We ran r2SCAN meta-GGA on Ti2CO [P6_3/mmc] and found that its bulk modulus is 241 GPa.